{"formula": "NiO5Sb2Zn", "sg": "P1, #1", "xc": "r2SCAN+U+rVV10", "ΔE_f [eV/atom]": -1.43}
{"formula": "intermetallic Co6RhPt", "sg": "P4/mmm, #123", "xc": "DFT-r2SCAN", "mean atomic volume [Å³/atom]": 12.1}
{"formula": "Fe2GeS8Zn3", "sg": "P-421c, #114", "xc": "DFT-r2SCAN", "bulk modulus B [GPa]": 46}
{"formula": "NaZnBi6", "sg": "C2/m", "xc": "DFT-r2SCAN", "ΔE_f [eV/atom]": -0.09}
{"formula": "chromium aluminum carbide Cr3AlC2", "sg": "P63/mmc, #194", "case": "element: C, hole: whole", "xc": "r2SCAN, with a whole hole", "remark": "may be 1 to 2 eV off in a magnet with no gap", "first-inflection energy of the carbon K absorption edge with a full 1s core hole [eV]": 282.2, "C K-edge first-peak energy with a full core hole [eV]": 285.3, "photon energy of the most intense C 1s NEXAFS resonance with a full core hole [eV]": 285.3}
{"formula": "1T-chromium diselenide", "case": "(0001)-oriented surface", "xc": "r2SCAN+rVV10", "E_vac − E_F [eV]": 6.10}
{"formula": "ZnNi3S4", "sg": "P3m1", "xc": "r2SCAN+rVV10", "ρ [g/cm³]": 5.03, "E_hull (compound itself excluded from the hull) [meV atom⁻¹]": 98, "energy of cohesion [eV/atom]": 4.11, "total DOS at the Fermi energy [per eV per atom]": 0.12}
{"formula": "C3NNb4", "sg": "R-3m, #166", "xc": "DFT-r2SCAN", "total magnetic moment per atom [μB/atom]": 0.00}
{"formula": "SiB2O5", "sg": "Ama2", "xc": "r2SCAN+rVV10", "mean atomic volume [Å³/atom]": 13.7}
{"formula": "Mo2O3", "sg": "Ia-3", "xc": "r2SCAN+U", "ρ [g/cm³]": 6.41, "E_hull (compound itself excluded from the hull) [meV atom⁻¹]": 86}
{"formula": "CuLaSiTe4", "sg": "Cc, #9", "xc": "HSE06+D3", "mean atomic volume [Å³/atom]": 28.7}
{"formula": "intermetallic MnPd", "sg": "P21/c, #14", "xc": "DFT-r2SCAN", "total magnetic moment per atom [μB/atom]": 0.00}
{"formula": "indium oxide In3O5", "sg": "P-1, #2", "xc": "DFT-r2SCAN", "calculated direct band gap [eV]": 1.47}
{"formula": "SrCdAlF7", "sg": "P21/c", "xc": "DFT-r2SCAN", "ρ [g/cm³]": 4.66, "E_hull (compound itself excluded from the hull) [meV atom⁻¹]": 42, "energy of cohesion [eV/atom]": 4.81}
{"formula": "titanium carbide Ti3C", "sg": "P3m1, #156", "xc": "DFT-r2SCAN", "ρ [g/cm³]": 4.50, "E_hull (compound itself excluded from the hull) [meV atom⁻¹]": 23, "energy of cohesion [eV/atom]": 5.96, "total DOS at the Fermi energy [per eV per atom]": 0.52}
{"formula": "Mo4RhB4", "sg": "C2/m", "xc": "DFT-r2SCAN", "mean atomic volume [Å³/atom]": 10.8}